Calculations on FeLaF6 (space group Fm-3m) with PBEsol yield a largest spin moment on one atom of 4.062 μB. Calculations on Ga3AlP2As2 (space group P-1) with GFN1-xTB (tight binding) yield a volume of 24.0 Å³ per atom. With PBEsol+DMFT, we obtain for the (001) face of Ga6Co5Mn (space group Immm) (6.0 Å film) a largest lasting moment of a d shell in the paramagnet of 3.253 μB and a largest instantaneous moment of a d shell of 3.454 μB. With OFR2, we obtain for a Rh substitutional on Cr (Rh(Cr)) in L12 Pt3Cr (space group Pm-3m) (1 in 8) (remark: doubtful) a density of states within about 0.4 eV of the Fermi level of 1.213 states/eV per atom, a spin polarisation near the Fermi level of 41.56 %, a net spin moment of the cell of 17.89 μB and a largest spin moment on one atom of 2.952 μB. Calculations on CsRbAg2S6 (space group C2) with r2SCAN yield a volume of 28.0 Å³ per atom. Calculations on Sc substituting for Zr in ZrSi2 (space group Cmcm) (25% Sc) with OFR2 (remark: doubtful: the average over energy may be far from the value at the Fermi level itself, and can even change the other way) yield a density of states within about 0.4 eV of the Fermi level of 0.202 states/eV per atom. With HSE06, we obtain for the (100) surface of CdHg2SeTe2 (space group Cmc21) (6.7 Å film) a calculated smallest direct gap of 2.142 eV. Calculations on VH4O2Cl2 (space group C2/m) with HSE06 (remark: not the ground state; doubtful: it relaxed to a cell whose proportions differ from the given one's by over 8%) yield a calculated widest gap near the Fermi level of 3.787 eV, a calculated gap between filled and empty levels of 3.787 eV and a largest spin moment on one atom of 2.431 μB. Calculations on a Cl substitutional on I (Cl(I)) in LaFBrI (space group R3m) (1 in 7) with r2SCAN+D3(BJ) yield a lattice constant a of 4.238 Å, a lattice constant c of 22.37 Å, a mean distance from the doped site to its 6 nearest neighbours of 2.994 Å and a change in volume per atom of -0.750 %. With vdW-DF2, we obtain for a nanosheet of Mo3W2S4Se6 (space group Cm) (2 layers) (remark: doubtful) an electron affinity of 4.27 eV. Calculations on PdCoTiZr (space group P4mm) with PBEsol yield an elastic constant C13 of 130.6 GPa, an elastic constant C33 of 269.2 GPa, an elastic constant C44 of 50.49 GPa, a Poisson's ratio (Hill average) of 0.382, a longitudinal speed of sound in a polycrystal of 5.213 km/s and a transverse speed of sound in a polycrystal of 2.278 km/s. Calculations on the (100) face of Ag2GeS2Te (space group Imm2) (4.1 Å film) with HSE06 yield an electron affinity of 3.50 eV. Calculations on the (100) surface of SrPdAuSi2 (space group I-4m2) (8.7 Å film) with HSE06 (remark: doubtful: it includes the strain energy of another functional's geometry) yield a surface energy of 1.00 J/m². Calculations on a neutral vacant Nb site (Va(Nb)) in SnPd6Nb (space group P4/mmm) (32-atom cell, from the pure elements) with PBEsol yield a formation energy of 1.92 eV. Calculations on Ni3Pt4Mo (space group C2/m) with r2SCAN yield a density of states within about 0.4 eV of the Fermi level of 1.056 states/eV per atom, a spin polarisation near the Fermi level of -31.01 % and a largest spin moment on one atom of 0.975 μB. With r2SCAN+SOC, we obtain for the (001) face of ZnPd4Ti4 (space group I4/mmm) (7.6 Å film) a calculated band gap of 0.00 eV. Calculations on CrInCs2I5Cl (space group I4mm) with PBEsol+DMFT (remark: not the ground state) yield a largest lasting moment of a d shell in the paramagnet of 3.494 μB and a largest instantaneous moment of a d shell of 3.664 μB. With r2SCAN+rVV10, we obtain for a Sb substitutional on Fe (Sb(Fe)) in cubic perovskite FeBaO3 (1 in 7) a density of states within about 0.4 eV of the Fermi level of 0.120 states/eV per atom, a spin polarisation near the Fermi level of 55.13 %, a net spin moment of the cell of 25 μB and a largest spin moment on one atom of 3.425 μB. With r2SCAN+D3(BJ), we obtain for a Cr substitutional on W (Cr(W)) in WTaS4 (space group P-6m2) (1 in 4) a lattice constant a of 3.235 Å, a lattice constant c of 12.25 Å, a mean distance from the doped site to its 6 nearest neighbours of 2.352 Å and a change in volume per atom of -0.951 %. Calculations on neutral Cu on the Mg site (Cu(Mg)) (site 2 of 2) in CuMg2 (space group Fddd) (36-atom cell) with PBEsol yield a density of states within about 0.4 eV of the Fermi level of 0.328 states/eV per atom. Calculations on a neutral B interstitial in Zr2MoB6 (space group P6/mmm) (27-atom cell) with HSE06 yield a density of states within about 0.4 eV of the Fermi level of 0.289 states/eV per atom. Calculations on a Ta substitutional on Cu (Ta(Cu)) in delafossite CuScO2 (space group R-3m) (1 in 7) with MS-PBEl yield a net spin moment of the cell of 2 μB and a largest spin moment on one atom of 0.887 μB. With PBEsol, we obtain for Mn3Li2Te4 (space group Cm) a density of 5.044 g/cm³, a mean distance to the nearest neighbour of 2.699 Å, a lattice constant a of 15.98 Å, a lattice constant b of 4.275 Å, a lattice constant c of 7.460 Å and a β of the conventional cell of 117.1 °. Calculations on Rh2Pd13 (space group P-1) with PBEsol yield a lattice constant a of 4.730 Å, a lattice constant b of 6.111 Å and a lattice constant c of 8.190 Å.